Simulation summary

| Formula | Symmetry | System | Theory | Remark | Result |
|---|---|---|---|---|---|
| KLi2Bi | Pmmn | - | PBEsol+D3 | - | conduction-band effective mass 0.10 m_e |
| tetragonal CsRbHgO<sub>2</sub> | No. 107 | - | DFT-PBEsol | without LO-TO splitting | highest phonon wavenumber at q = 0 (without LO–TO splitting) 614 cm-1 |
| orthorhombic WZnAl<sub>2</sub> | No. 69 | - | r2SCAN+SOC | - | mean atomic volume 14.6 A^3/atom |
| rhombohedral Be<sub>2</sub>Cd<sub>3</sub>Se<sub>5</sub> | No. 160 | - | TASK | - | conduction-band effective mass 0.21 m_e |
| cubic CaYAuAg | No. 216 | - | DFT-PBEsol | - | mean atomic volume 22.6 A^3/atom |
| orthorhombic PrNiSi<sub>2</sub> | No. 38 | - | DFT-PBEsol | - | theoretical bandgap energy 0.00 eV |
| trigonal AuSbAs | No. 156 | - | DFT-HSE06 | without LO-TO splitting | highest phonon wavenumber at q = 0 (without LO–TO splitting) 135 cm-1 |
| C49 hafnium disilicide | No. 63 | (010) biaxial strain, ε<sub>∥</sub> = +1.5%, ε<sub>⊥</sub> = 0 | PET-OMat-S (machine-learned potential) | - | E(ε) − E(0) 7.464 meV atom⁻¹; average of the two in-plane principal stresses (tension taken as positive) 4.682 GPa |
| rhombohedral Na<sub>7</sub>NbO<sub>6</sub> | No. 146 | - | DD-RSH-CAM | - | theoretical smallest direct gap 6.387 eV |
| Ac2YTl3Te6 | C2/m | - | DFT-HSE06 | - | length of lattice vector a 8.128 Å; b-axis length 14.06 Å; unit cell dimension c 8.585 Å; crystal density 6.857 g/cc; nearest-neighbor distance averaged over all atoms 3.248 Å; angle β between the conventional lattice vectors a and c 108.4 degrees |
| Tl2CdZnF6 | P4/mmm | at 8 GPa | DFT-PBEsol | without LO-TO splitting | highest phonon wavenumber at q = 0 (without LO–TO splitting) 585 cm-1 |
| trigonal SrIr<sub>2</sub>O<sub>6</sub> | No. 162 | +3.6% shear, axes [11-20] and [1-100] | DFT-PBEsol | - | nearest-neighbor distance averaged over all atoms 2.007 Å; smallest first-neighbour distance of iridium 1.942 Å; longest Ir–X distance (X = first-shell neighbor) 1.957 Å |
| CdHg4SeTe4 | R3m | - | SevenNet-l3i5 (machine-learned potential) | - | mean atomic volume 35.6 A^3/atom |
| CoAl2 | Fm-3m | - | vdW-DF-C09 | - | theoretical bandgap energy 0.00 eV |
| Sr2AlO4 | I4/mmm | - | DFT-r2SCAN | - | length of lattice vector a 3.784 Å; unit cell dimension c 12.53 Å; crystal density 4.928 g/cc; nearest-neighbor distance averaged over all atoms 2.086 Å |
| Al6PAs2Sb3 | P3m1 | +1.5% biaxial strain in the (0001) plane, other dimensions held | DFT-r2SCAN | - | E(ε) − E(0) 5.575 meV atom⁻¹; average of the two in-plane principal stresses (tension taken as positive) 2.255 GPa |